Relaxed structures from a DFT study of a Si dangling bond (backed by two O and one Si) near the interface of SiO2 on Si(111)

They can include metastable forms and reference structures, such as a clean host or a free molecule. Learned potentials proposed many of the starting structures, and made any amorphous part.

A reaction's end (H6O85Si182, charge +1, net moment 1 μB), relaxed in r2SCAN:
273
Lattice="11.5491 0 0 0 13.3358 0 -0.2515 0.7446 30.4363" pbc="T T T"
Si 7.613 0.197 0.637
Si 9.539 3.621 0.552
Si 11.436 0.281 0.685
Si 1.956 3.447 0.721
Si 0.026 6.893 0.721
Si 3.745 6.931 0.725
Si 1.851 10.272 0.705
Si 5.606 10.327 0.686
Si 9.587 10.258 0.662
Si 3.779 0.386 0.762
Si 5.671 3.596 0.801
Si 7.612 6.848 0.836
Si 7.59 9.162 1.337
Si 7.643 2.459 1.38
Si 11.457 2.507 1.426
Si 1.848 12.518 1.418
Si 1.892 5.712 1.474
Si 9.605 5.803 1.474
Si 3.749 9.15 1.51
Si 11.491 9.132 1.473
Si 5.672 12.521 1.49
Si 9.541 12.469 1.468
Si 5.652 5.813 1.564
Si 3.818 2.496 1.735
Si 7.617 9.155 3.74
Si 7.643 2.469 3.772
Si 11.471 2.492 3.805
Si 1.871 5.77 3.839
Si 9.584 5.801 3.829
Si 11.477 9.138 3.825
Si 1.847 12.496 3.795
Si 5.69 12.497 3.845
Si 9.547 12.477 3.821
Si 5.681 5.817 3.898
Si 3.772 9.15 3.855
Si 3.791 2.484 4.026
Si 1.823 1.361 4.645
Si 9.553 1.367 4.597
Si 7.638 4.694 4.587
Si 11.487 4.692 4.638
Si 1.848 8.012 4.601
Si 9.534 8.039 4.583
Si 5.71 8.055 4.617
Si 3.759 11.382 4.619
Si 7.618 11.361 4.59
Si 11.477 11.37 4.595
Si 5.741 1.364 4.662
Si 3.776 4.715 4.716
Si 7.639 4.703 6.95
Si 1.834 1.357 7.005
Si 5.729 1.36 7.008
Si 9.553 1.367 6.961
Si 3.781 4.71 7.044
Si 11.486 4.7 6.987
Si 1.855 8.025 6.956
Si 9.546 8.039 6.958
Si 5.713 8.051 6.975
Si 3.769 11.378 6.981
Si 7.63 11.36 6.955
Si 11.474 11.369 6.955
Si 9.552 3.59 7.744
Si 11.477 6.93 7.75
Si 1.839 10.247 7.74
Si 7.643 0.238 7.765
Si 11.456 0.243 7.776
Si 3.779 0.262 7.779
Si 1.848 3.585 7.783
Si 5.726 3.592 7.76
Si 3.783 6.94 7.767
Si 7.625 6.925 7.76
Si 5.701 10.271 7.76
Si 9.552 10.259 7.757
Si 3.782 0.262 10.148
Si 1.856 3.589 10.132
Si 5.736 3.592 10.106
Si 9.554 3.594 10.095
Si -0.057 6.934 10.112
Si 3.789 6.932 10.115
Si 7.625 6.932 10.128
Si 1.836 10.242 10.095
Si 5.705 10.271 10.119
Si 9.556 10.265 10.126
Si 7.636 13.574 10.118
Si 11.455 13.573 10.137
Si -0.087 2.474 10.879
Si 3.803 2.511 10.891
Si 7.65 2.46 10.887
Si 1.87 5.816 10.905
Si 5.696 5.802 10.91
Si 9.566 5.823 10.87
Si -0.085 9.142 10.934
Si 3.77 9.155 10.875
Si 7.63 9.163 10.909
Si 1.842 12.455 10.881
Si 5.71 12.482 10.933
Si 9.53 12.475 10.964
Si -0.079 2.462 13.226
Si 3.823 2.537 13.24
Si 7.665 2.454 13.237
Si 9.568 5.833 13.217
Si 3.77 9.157 13.217
Si 1.835 12.438 13.227
Si 1.909 5.821 13.27
Si 5.693 5.796 13.273
Si -0.096 9.141 13.311
Si 7.631 9.174 13.272
Si 5.71 12.484 13.301
Si 9.507 12.484 13.342
Si 1.895 1.362 13.851
Si 7.665 4.686 13.938
Si 5.719 1.398 14.031
Si -0.045 4.712 13.954
Si 1.866 8.041 14.041
Si 5.694 8.041 13.96
Si 3.771 11.358 14.033
Si 9.569 1.384 14.137
Si 9.511 8.018 14.096
Si -0.115 11.373 14.079
Si 3.782 4.72 14.199
Si 7.591 11.356 14.198
Si 1.946 1.282 16.135
Si -0.014 4.372 16.256
Si 7.69 4.663 16.253
Si 5.685 8.035 16.28
Si 5.717 1.419 16.375
Si 1.945 8.086 16.394
Si 3.764 11.343 16.383
Si 11.377 11.358 16.441
Si 9.591 1.373 16.541
Si 9.412 7.982 16.48
Si 7.54 11.335 16.625
Si 3.784 4.738 16.654
H 0.051 5.73 17.11
Si 1.786 10.312 17.127
Si 0.067 13.608 17.101
Si 3.824 13.569 17.064
Si 1.891 3.37 17.181
Si 5.814 3.639 17.19
Si 7.436 6.783 17.177
Si 7.584 13.636 17.208
Si 9.569 3.641 17.276
Si -0.049 7.313 17.294
Si 5.565 10.146 17.3
Si 9.482 10.177 17.321
Si 3.856 7.051 17.363
H 3.758 13.612 18.542
O 6.927 6.475 18.734
O 0.542 13.773 18.678
O 7.388 0.536 18.828
O 1.554 2.967 18.753
O 6.196 3.87 18.787
O 1.658 10.299 18.757
O 9.795 4.01 18.874
O 5.255 9.86 18.914
O 4.126 7.464 18.958
O 9.556 9.878 18.955
Si 1.199 1.613 19.587
Si 0.172 6.977 19.623
Si 6.592 5.175 19.68
Si 4.554 8.749 19.898
O 8.037 11.667 20.03
O 10.264 6.366 20.096
Si 9.565 4.882 20.24
Si 1.654 9.662 20.233
Si 8.027 13.27 20.174
O 2.53 1.059 20.303
O 0.593 8.409 20.299
O 9.518 0.51 20.356
Si 8.939 10.373 20.374
O 7.97 4.925 20.488
O 3.171 9.245 20.579
O 0.115 1.935 20.73
O 5.329 5.376 20.676
O 8.019 9.264 21.096
O 5.562 8.5 21.154
O 1.192 10.809 21.256
O 10.121 10.743 21.383
O 7.188 13.692 21.449
Si 10.606 0.951 21.462
O 4.777 1.364 21.544
O 10.231 4.229 21.531
Si 3.181 1.438 21.728
Si -0.101 11.357 22.047
O 11.35 12.966 22.001
Si 6.727 9.193 22.076
O 2.737 2.94 22.155
Si 5.196 5.529 22.288
Si 6.034 0.863 22.417
O 9.977 1.861 22.649
O 1.356 6.719 22.568
O 6.306 10.671 22.587
O 6.636 6.141 22.675
O 3.926 6.448 22.733
Si 10.464 3.402 22.893
H 0.575 7.131 22.945
O 2.663 13.752 22.877
O 5.135 4.121 23.077
O 6.639 2.031 23.335
O 0.454 3.402 23.288
O 5.558 13.011 23.374
O 7.087 8.448 23.486
Si 2.023 3.37 23.555
Si 2.549 6.32 23.602
O -0.005 10.854 23.561
Si 6.034 11.575 23.902
Si 7.007 6.924 24.028
Si 6.022 3.279 24.132
O 9.731 4.117 24.121
O 2.493 4.792 24.095
Si 2.285 0.69 24.441
O 2.388 2.28 24.688
O 8.407 6.373 24.651
O 0.756 13.608 24.692
O 7.25 4.074 24.782
O 4.819 11.022 24.804
O 2.293 10.866 24.942
O 7.342 11.737 24.854
H 9.865 13.077 24.862
O 2.354 7.162 24.976
Si 0.71 10.584 24.977
Si 8.649 4.808 25.072
O 5.769 6.62 25.051
O 5.064 2.822 25.347
O 0.559 9.022 25.299
O 3.313 13.223 25.39
Si 3.545 11.632 25.594
Si 11.103 13.065 25.636
Si 1.463 7.937 26.083
O 0.014 11.556 26.063
Si 7.546 11.973 26.448
O 9.089 4.677 26.619
Si 5.719 6.257 26.639
O 7.527 13.544 26.823
Si 5.093 3.232 26.914
O 8.949 11.296 26.892
O 10.92 13.982 26.941
O 5.799 4.691 27.014
O 0.347 7.119 26.951
O 7.027 7.024 27.154
O 2.478 8.591 27.165
O 3.757 11.399 27.182
O 4.345 6.774 27.281
O 6.367 11.254 27.257
O 3.625 3.299 27.559
O 5.91 2.112 27.73
O 8.474 2.428 27.793
O 10.929 3.165 27.8
O 10.636 9.366 27.791
Si 7.308 1.348 27.949
O 1.553 1.762 27.907
Si 9.414 3.723 27.889
Si -0.047 1.666 28.035
Si 3.756 8.074 28.016
O 4.91 9.199 28.027
Si 5.027 10.809 28.001
O 9.466 7.046 28.079
Si 10.908 7.775 28.066
Si 9.316 10.267 28.084
O 8.071 9.235 28.247
Si 7.968 7.622 28.286
Si 2.684 2.623 28.674
O 9.213 4.445 29.33
O 7.335 14.054 29.435
O 11.07 1.084 29.479
O 0.014 7.595 29.525
O 3.353 7.691 29.521
O 9.476 11.105 29.453
O 5.076 11.338 29.516
O 3.513 1.568 29.598
O 1.988 3.805 29.562
H 1.618 10.969 29.649
O 7.277 7.211 29.671
H 5.255 4.359 29.755

A reaction's end (H6O85Si182, charge +1, net moment 1 μB), relaxed in r2SCAN:
273
Lattice="11.5491 0 0 0 13.3358 0 -0.2515 0.7446 30.4363" pbc="T T T"
Si 9.537 3.615 0.548
Si 7.614 0.192 0.635
Si 11.435 0.271 0.684
Si 1.958 3.438 0.713
Si 0.025 6.882 0.713
Si 3.743 6.926 0.722
Si 9.584 10.248 0.664
Si 1.851 10.263 0.704
Si 5.605 10.316 0.69
Si 3.781 0.376 0.756
Si 5.67 3.587 0.798
Si 7.611 6.839 0.839
Si 7.589 9.152 1.341
Si 7.642 2.452 1.379
Si 11.458 2.498 1.42
Si 1.848 12.509 1.415
Si 1.891 5.702 1.468
Si 9.605 5.794 1.474
Si 3.747 9.141 1.514
Si 11.49 9.12 1.467
Si 5.673 12.512 1.486
Si 9.539 12.459 1.468
Si 5.649 5.804 1.561
Si 3.818 2.485 1.732
Si 7.616 9.144 3.743
Si 7.643 2.459 3.772
Si 11.471 2.482 3.801
Si 1.87 5.759 3.834
Si 9.583 5.79 3.83
Si 11.476 9.125 3.82
Si 1.847 12.485 3.793
Si 5.69 12.487 3.843
Si 9.546 12.466 3.821
Si 5.679 5.807 3.895
Si 3.77 9.139 3.858
Si 3.79 2.473 4.024
Si 1.823 1.35 4.645
Si 9.553 1.356 4.595
Si 7.636 4.684 4.585
Si 11.487 4.681 4.636
Si 1.847 7.999 4.599
Si 5.709 8.044 4.617
Si 9.533 8.029 4.584
Si 7.617 11.35 4.592
Si 3.759 11.373 4.619
Si 11.476 11.356 4.59
Si 5.741 1.353 4.662
Si 3.775 4.704 4.714
Si 7.639 4.691 6.949
Si 1.834 1.346 7.006
Si 5.728 1.348 7.008
Si 9.553 1.353 6.959
Si 3.781 4.697 7.043
Si 11.486 4.688 6.987
Si 1.854 8.012 6.954
Si 5.712 8.04 6.975
Si 9.546 8.027 6.959
Si 7.628 11.348 6.957
Si 3.769 11.367 6.981
Si 11.473 11.353 6.95
Si 9.552 3.576 7.741
Si 1.839 10.234 7.738
Si 7.643 0.226 7.766
Si 11.456 0.225 7.77
Si 3.779 0.251 7.782
Si 1.848 3.574 7.785
Si 5.726 3.58 7.761
Si 3.783 6.929 7.766
Si 7.624 6.913 7.759
Si 11.477 6.918 7.75
Si 9.552 10.248 7.759
Si 5.699 10.259 7.762
Si 1.854 3.577 10.134
Si 5.736 3.579 10.108
Si 9.557 3.577 10.09
Si -0.056 6.921 10.113
Si 3.789 6.92 10.114
Si 7.625 6.919 10.127
Si 1.837 10.228 10.095
Si 5.702 10.259 10.122
Si 9.556 10.255 10.131
Si 7.637 13.562 10.121
Si 11.455 13.553 10.128
Si 3.781 0.25 10.152
Si -0.086 2.448 10.87
Si 7.652 2.448 10.888
Si 3.803 2.5 10.893
Si 1.871 5.805 10.908
Si 5.696 5.791 10.908
Si 9.566 5.807 10.864
Si -0.083 9.13 10.936
Si 3.767 9.141 10.88
Si 7.628 9.151 10.908
Si 1.841 12.44 10.882
Si 5.711 12.47 10.938
Si 9.53 12.464 10.97
Si -0.077 2.444 13.211
Si 7.67 2.443 13.239
Si 3.822 2.527 13.242
Si 9.576 5.812 13.208
Si 3.765 9.145 13.225
Si 1.835 12.425 13.231
Si 1.905 5.811 13.274
Si 5.692 5.785 13.271
Si -0.096 9.134 13.315
Si 7.626 9.166 13.271
Si 5.713 12.473 13.31
Si 9.507 12.482 13.353
Si 1.896 1.348 13.853
Si -0.042 4.68 13.936
Si 7.666 4.679 13.931
Si 5.721 1.392 14.029
Si 5.691 8.029 13.96
Si 3.772 11.348 14.039
Si 1.86 8.031 14.057
Si 9.508 8.001 14.072
Si -0.118 11.365 14.089
Si 9.573 1.383 14.154
Si 3.783 4.713 14.2
Si 7.596 11.345 14.21
Si 1.968 1.252 16.137
Si 0.004 4.313 16.216
Si 7.704 4.656 16.244
Si 5.678 8.026 16.281
Si 5.727 1.423 16.372
Si 9.398 7.981 16.45
Si 1.96 8.121 16.418
Si 3.783 11.346 16.39
Si 11.374 11.355 16.455
Si 9.591 1.379 16.571
Si 7.544 11.329 16.644
Si 3.785 4.726 16.658
H 0.044 5.701 17.067
Si 1.799 10.337 17.134
Si 0.072 13.608 17.108
Si 3.849 13.562 17.067
Si 1.898 3.338 17.153
Si 5.827 3.643 17.187
Si 7.435 6.774 17.158
Si -0.061 7.33 17.236
Si 7.585 13.633 17.212
Si 9.597 3.66 17.264
Si 5.574 10.136 17.299
Si 9.48 10.153 17.325
Si 3.853 7.043 17.372
H 3.779 13.608 18.546
O 1.561 2.967 18.739
O 6.956 6.48 18.731
O 0.549 13.769 18.689
O 7.36 0.543 18.833
O 6.215 3.877 18.788
O 9.842 4.142 18.843
O 1.656 10.323 18.771
O 5.264 9.858 18.918
O 4.122 7.467 18.97
O 9.535 9.795 18.98
Si 11.197 7.569 19.443
Si 1.208 1.621 19.579
Si 6.609 5.183 19.676
Si 4.561 8.752 19.901
O 8.083 11.686 20
O 10.195 6.509 20.119
Si 9.576 4.959 20.223
Si 8.023 13.291 20.169
O 2.533 1.069 20.311
Si 1.685 9.73 20.257
O 9.497 0.571 20.351
O 0.613 8.455 20.371
Si 8.941 10.385 20.386
O 7.988 4.938 20.495
O 3.184 9.267 20.593
O 0.123 1.962 20.718
O 5.353 5.394 20.676
O 8.025 9.297 21.14
O 5.57 8.509 21.16
O 1.222 10.882 21.271
O 10.163 10.741 21.352
Si 10.592 1.006 21.452
O 4.782 1.36 21.55
O 10.305 4.343 21.499
O 7.179 13.649 21.46
Si 3.186 1.444 21.734
O 11.302 13.006 22.011
Si 6.712 9.214 22.098
Si -0.096 11.402 22.051
O 2.756 2.947 22.168
Si 5.221 5.544 22.288
Si 6.038 0.863 22.425
O 1.395 6.665 22.532
O 9.973 1.957 22.612
O 6.28 10.693 22.59
O 6.656 6.165 22.682
O 3.951 6.459 22.737
Si 10.493 3.487 22.86
H 0.561 6.987 22.88
O 2.658 13.759 22.882
O 5.167 4.131 23.067
O 6.663 2.04 23.316
O 0.475 3.456 23.28
O 5.554 13.033 23.406
O 7.061 8.474 23.511
Si 2.042 3.386 23.564
Si 2.569 6.315 23.599
O -0.009 10.879 23.557
Si 6.022 11.588 23.916
Si 6.996 6.946 24.045
Si 6.048 3.284 24.123
O 9.75 4.21 24.076
O 2.542 4.793 24.119
Si 2.275 0.697 24.445
O 2.376 2.285 24.695
O 8.395 6.407 24.679
O 0.744 13.615 24.686
O 7.278 4.077 24.774
O 4.807 11.032 24.814
O 2.284 10.874 24.946
O 7.337 11.731 24.858
H 9.853 13.086 24.857
O 2.342 7.175 24.957
Si 0.7 10.595 24.976
Si 8.663 4.838 25.066
O 5.754 6.621 25.054
O 5.083 2.818 25.329
O 0.545 9.033 25.292
O 3.297 13.23 25.4
Si 3.532 11.64 25.605
Si 11.091 13.074 25.634
Si 1.451 7.943 26.069
O 0.002 11.565 26.061
Si 7.543 11.971 26.452
O 9.115 4.677 26.606
Si 5.704 6.251 26.641
O 7.534 13.543 26.82
Si 5.093 3.222 26.9
O 0.336 7.12 26.935
O 8.943 11.289 26.893
O 10.909 13.991 26.936
O 5.791 4.684 27.004
O 7.01 7.017 27.16
O 2.467 8.59 27.155
O 3.747 11.404 27.191
O 4.329 6.764 27.282
O 6.359 11.26 27.261
O 3.623 3.278 27.54
O 5.91 2.105 27.719
O 8.471 2.436 27.777
O 10.932 3.164 27.811
O 10.63 9.36 27.791
Si 7.311 1.349 27.943
O 1.55 1.749 27.907
Si 9.418 3.725 27.885
Si -0.05 1.662 28.039
Si 3.744 8.073 28.009
O 4.903 9.195 28.004
Si 5.02 10.804 28
O 9.457 7.041 28.066
Si 10.9 7.769 28.058
Si 9.309 10.26 28.085
O 8.062 9.229 28.242
Si 7.96 7.617 28.285
Si 2.687 2.611 28.667
O 9.208 4.445 29.325
O 7.341 0.723 29.431
O 11.067 1.071 29.478
O 0.007 7.578 29.515
O 3.345 7.702 29.517
O 9.468 11.098 29.454
O 5.07 11.319 29.519
O 3.517 1.558 29.591
O 1.996 3.797 29.554
H 1.623 10.958 29.648
O 7.278 7.205 29.672
H 5.255 4.347 29.752

A reaction's end (H6O85Si182, charge +1, net moment 1 μB), relaxed in r2SCAN:
273
Lattice="11.5491 0 0 0 13.3358 0 -0.2515 0.7446 30.4363" pbc="T T T"
Si 9.536 3.625 0.544
Si 7.607 0.199 0.629
Si 11.432 0.283 0.673
Si 1.951 3.448 0.718
Si 0.028 6.898 0.718
Si 3.747 6.931 0.721
Si 1.849 10.274 0.699
Si 5.601 10.337 0.673
Si 9.584 10.261 0.652
Si 3.774 0.389 0.759
Si 5.67 3.6 0.795
Si 7.611 6.851 0.829
Si 7.59 9.169 1.334
Si 7.645 2.462 1.379
Si 11.457 2.509 1.426
Si 1.847 12.521 1.418
Si 1.896 5.715 1.478
Si 9.61 5.807 1.473
Si 11.492 9.137 1.474
Si 3.751 9.154 1.506
Si 5.672 12.527 1.494
Si 9.541 12.472 1.466
Si 5.657 5.816 1.568
Si 3.822 2.502 1.735
Si 7.614 9.158 3.736
Si 7.642 2.471 3.769
Si 11.468 2.493 3.803
Si 1.869 5.772 3.839
Si 9.582 5.803 3.826
Si 11.474 9.141 3.824
Si 1.844 12.497 3.794
Si 5.687 12.499 3.846
Si 9.544 12.479 3.818
Si 5.681 5.82 3.898
Si 3.771 9.151 3.85
Si 3.788 2.487 4.024
Si 1.823 1.363 4.65
Si 9.554 1.37 4.602
Si 7.64 4.697 4.591
Si 11.488 4.695 4.641
Si 1.849 8.016 4.604
Si 9.534 8.043 4.586
Si 5.712 8.059 4.622
Si 3.759 11.384 4.624
Si 7.619 11.363 4.595
Si 11.477 11.373 4.6
Si 5.743 1.368 4.665
Si 3.778 4.719 4.72
Si 1.832 1.358 7.007
Si 5.727 1.362 7.009
Si 9.552 1.368 6.964
Si 3.78 4.711 7.046
Si 7.639 4.705 6.952
Si 11.484 4.701 6.989
Si 1.853 8.026 6.958
Si 9.544 8.039 6.959
Si 5.712 8.052 6.978
Si 3.768 11.377 6.984
Si 7.628 11.36 6.958
Si 11.472 11.371 6.959
Si 7.644 0.24 7.771
Si 11.457 0.245 7.786
Si 3.78 0.263 7.784
Si 1.85 3.587 7.79
Si 5.728 3.595 7.766
Si 9.554 3.593 7.753
Si 3.784 6.943 7.775
Si 7.627 6.927 7.769
Si 11.478 6.932 7.756
Si 1.84 10.249 7.75
Si 5.703 10.272 7.771
Si 9.555 10.26 7.764
Si 1.853 3.59 10.135
Si 5.735 3.594 10.109
Si 9.555 3.597 10.101
Si -0.058 6.932 10.116
Si 3.785 6.931 10.122
Si 7.627 6.931 10.136
Si 1.833 10.241 10.105
Si 5.707 10.268 10.128
Si 9.557 10.264 10.131
Si 7.635 13.575 10.122
Si 11.453 13.579 10.144
Si 3.78 0.262 10.151
Si -0.084 2.48 10.895
Si 3.805 2.513 10.896
Si 7.652 2.463 10.894
Si 1.868 5.816 10.918
Si 5.698 5.806 10.919
Si 9.569 5.825 10.889
Si 3.772 9.156 10.886
Si 7.637 9.162 10.923
Si 1.843 12.458 10.891
Si 5.712 12.483 10.941
Si -0.083 9.14 10.95
Si 9.532 12.475 10.97
Si -0.079 2.482 13.237
Si 3.82 2.539 13.243
Si 7.667 2.457 13.241
Si 9.587 5.828 13.235
Si 3.766 9.152 13.226
Si 1.833 12.44 13.236
Si 1.882 5.813 13.28
Si 5.691 5.793 13.278
Si -0.096 9.129 13.328
Si 7.643 9.166 13.286
Si 5.711 12.482 13.307
Si 9.505 12.482 13.344
Si 1.892 1.368 13.857
Si 7.671 4.693 13.946
Si 5.722 1.401 14.034
Si -0.048 4.701 14.035
Si 5.701 8.043 13.963
Si 3.773 11.357 14.038
Si 9.579 1.384 14.132
Si 1.873 8.033 14.066
Si 9.517 8.009 14.14
Si -0.113 11.369 14.083
Si 3.775 4.726 14.198
Si 7.595 11.352 14.208
Si 1.93 1.343 16.14
Si 7.698 4.656 16.258
Si 5.693 8.041 16.278
Si 5.714 1.411 16.375
Si -0.017 4.715 16.382
Si 1.881 8.035 16.42
Si 3.741 11.343 16.384
Si 11.374 11.359 16.439
Si 9.605 1.407 16.524
Si 9.479 7.94 16.533
Si 3.773 4.731 16.645
Si 7.551 11.331 16.633
Si 1.772 10.276 17.116
Si 0.072 13.62 17.085
Si 3.802 13.583 17.05
Si 1.816 3.451 17.169
Si 5.809 3.64 17.172
Si 7.453 6.789 17.173
Si -0.035 6.929 17.189
Si 7.609 13.648 17.194
Si 9.624 3.681 17.258
Si 3.856 7.051 17.328
Si 5.56 10.155 17.298
Si 9.498 10.155 17.326
H 3.757 13.617 18.53
O 1.519 2.998 18.742
O 6.92 6.468 18.723
O 1.656 10.316 18.746
O 0.545 13.79 18.663
O 7.417 0.547 18.814
O 6.159 3.87 18.775
O 9.74 3.914 18.893
O 4.136 7.441 18.928
O 5.239 9.85 18.906
O 9.57 9.921 18.968
Si 0.166 6.833 19.522
Si 1.194 1.637 19.568
Si 6.569 5.171 19.666
H 1.206 5.848 19.898
Si 4.535 8.726 19.877
O 10.245 6.292 20.047
O 7.989 11.666 20.041
O 0.595 8.299 20.126
Si 9.53 4.833 20.229
Si 1.613 9.572 20.174
Si 8.031 13.271 20.166
O 2.539 1.097 20.276
Si 8.908 10.379 20.375
O 9.539 13.794 20.357
O 7.935 4.904 20.484
O 3.138 9.19 20.545
O 0.12 1.922 20.732
O 5.307 5.376 20.668
O 5.534 8.488 21.148
O 7.987 9.245 21.058
O 1.115 10.663 21.244
O 10.047 10.75 21.435
O 7.197 13.742 21.429
Si 10.633 0.908 21.452
O 4.776 1.391 21.538
O 10.167 4.183 21.541
Si 3.179 1.467 21.706
Si -0.123 11.31 22.037
O -0.146 12.922 21.96
O 2.728 2.965 22.142
Si 6.711 9.175 22.055
Si 5.184 5.523 22.278
Si 6.033 0.876 22.401
O 1.369 6.812 22.592
O 6.304 10.652 22.583
O 10.002 1.798 22.657
O 6.631 6.118 22.667
O 3.928 6.452 22.741
Si 10.443 3.356 22.888
O 2.66 13.775 22.855
H 0.581 7.206 22.975
O 5.116 4.117 23.074
O 0.436 3.409 23.272
O 5.561 13.002 23.335
O 6.625 2.026 23.352
Si 2.004 3.388 23.537
O 7.092 8.429 23.462
Si 2.548 6.346 23.608
O -0.013 10.851 23.567
Si 6.035 11.573 23.882
Si 7.015 6.909 24.008
Si 6.002 3.28 24.131
O 9.704 4.04 24.136
O 2.457 4.814 24.082
Si 2.28 0.706 24.417
O 8.415 6.349 24.629
O 2.374 2.296 24.671
O 0.754 13.613 24.676
O 7.224 4.075 24.794
O 4.822 11.035 24.798
O 7.338 11.745 24.844
O 2.296 10.869 24.937
H 9.864 13.07 24.855
O 5.782 6.621 25.046
O 2.382 7.165 25.005
Si 0.713 10.586 24.973
Si 8.64 4.784 25.062
O 0.567 9.024 25.306
O 5.042 2.831 25.351
O 3.308 13.236 25.367
Si 3.545 11.648 25.578
Si 11.107 13.066 25.622
Si 1.474 7.943 26.09
O 0.023 11.562 26.063
Si 7.544 11.978 26.435
O 9.077 4.673 26.616
Si 5.726 6.263 26.63
O 7.525 13.547 26.818
Si 5.089 3.242 26.913
O 8.946 11.298 26.885
O 10.921 13.987 26.927
O 5.794 4.7 27.023
O 0.356 7.124 26.958
O 7.037 7.025 27.15
O 2.476 8.604 27.183
O 3.759 11.421 27.17
O 4.359 6.793 27.276
O 6.371 11.259 27.256
O 3.624 3.308 27.568
O 5.909 2.121 27.727
O 8.476 2.424 27.808
O 10.927 3.168 27.8
O 10.638 9.371 27.791
Si 7.302 1.349 27.943
O 1.551 1.763 27.907
Si 9.411 3.724 27.883
Si -0.051 1.667 28.023
Si 3.762 8.085 28.016
O 4.907 9.218 28.041
Si 5.024 10.827 27.991
O 9.473 7.049 28.086
Si 10.913 7.782 28.064
Si 9.316 10.272 28.075
O 8.074 9.237 28.248
Si 7.973 7.625 28.282
Si 2.68 2.626 28.671
O 9.214 4.449 29.326
O 9.476 11.112 29.447
O 7.32 14.051 29.432
O 11.068 1.083 29.47
O 0.02 7.606 29.526
O 3.363 7.685 29.521
O 5.071 11.363 29.509
O 3.509 1.572 29.599
O 1.982 3.805 29.564
H 1.613 10.973 29.643
O 7.279 7.213 29.668
H 5.253 4.363 29.751
